Calculated properties

compound, symmetry, system, method, remark, result
m-HfO2, -, "tin on the hafnium site complexed with yttrium on the hafnium site (Sn_Hf–Y_Hf), charge +1, spin 1, about C1 symmetry, nucleus: O with 1 Sn at 2.01 Å, 1 Hf at 2.10 Å, 1 O at 2.25 Å and 1 Y at 2.38 Å, 3.02 Å from the atom with the most spin", r2SCAN on HSE06 geometries, -, oxygen-17 quadrupole coupling constant (QCC) 5.74 MHz; spin-up minus spin-down electron count in the atom's Voronoi cell 0.349 electrons
m-ZrO2, -, "barium on the zirconium site (Ba_Zr), charge -1, spin 1/2, about C1 symmetry, nucleus: O with 2 Zr at 2.01 to 2.08 Å, 1 O at 2.05 Å and 1 Ba at 2.46 Å, 2.05 Å from the atom with the most spin", r2SCAN on HSE06 geometries, this charge is never the stable one, oxygen-17 quadrupole coupling constant (QCC) -6.32 MHz; spin-up minus spin-down electron count in the atom's Voronoi cell 0.431 electrons
hafnium zirconium oxide HfZrO4, "Pc, No. 7", "nitrogen on the oxygen site complexed with nitrogen on the oxygen site (N_O–N_O), polar orthorhombic phase, Hf and Zr in alternate (001) planes, charge -1, spin 1/2, on the O site with 2 Hf and 1 Zr at a mean 2.11 Å and the O site with 2 Hf and 2 Zr at a mean 2.19 Å, about C1 symmetry, nucleus: O with 2 Zr at 2.02 to 2.22 Å and 1 Hf at 2.11 Å, 2.86 Å from the atom with the most spin", DFT-HSE06, "this charge is never the stable one; the sign means little, as η is near 1", oxygen-17 quadrupole coupling constant (QCC) 1.68 MHz; EFG asymmetry parameter η 0.91
zircon (ZrSiO4), -, "lanthanum on the zirconium site complexed with an interstitial hydrogen atom (La_Zr–H_i), charge -1, spin 1/2, about C1 symmetry, nucleus: O with 1 H at 0.99 Å, 1 Si at 1.68 Å, 1 Zr at 2.36 Å and 1 La at 2.57 Å, 2.36 Å from the atom with the most spin", DD-PBE0 on HSE06 geometries, "this charge is never the stable one; the sign means little, as η is near 1", oxygen-17 quadrupole coupling constant (QCC) -6.29 MHz
beta-Ga2O3, "C2/m, No. 12", "lithium on the gallium site complexed with zirconium on the gallium site (Li_Ga–Zr_Ga), charge +1, spin 1, on the Ga site with 4 O at a mean 1.84 Å and the Ga site with 6 O at a mean 2.00 Å, about C1 symmetry, nucleus: O with 1 Li at 1.95 Å and 2 Ga at 2.01 to 2.02 Å, with the most spin", r2SCAN on HSE06 geometries, -, oxygen-17 quadrupole coupling constant (QCC) -13.4 MHz; spin-up minus spin-down electron count in the atom's Voronoi cell 0.857 electrons
alpha-Al2O3, "R-3c, No. 167", "germanium on the aluminum site complexed with hafnium on the aluminum site (Ge_Al–Hf_Al), charge -1, spin 1/2, about C3 symmetry, nucleus: O with 4 Al at 1.81 to 2.02 Å, 4.2 Å from the atom with the most spin, mean of 3 alike", PBEsol on HSE06 geometries, "the sign means little, as η is near 1", oxygen-17 quadrupole coupling constant (QCC) 2.02 MHz
zinc oxide ZnO, -, "silver on the zinc site complexed with lithium on the zinc site (Ag_Zn–Li_Zn), charge 0, spin 1, about Cs symmetry, nucleus: O with 2 Zn at 1.98 Å, 1 Li at 2.05 Å and 1 Ag at 2.10 Å, 2.1 Å from the atom with the most spin", r2SCAN on HSE06 geometries, -, oxygen-17 quadrupole coupling constant (QCC) -7.00 MHz; spin-up minus spin-down electron count in the atom's Voronoi cell 0.415 electrons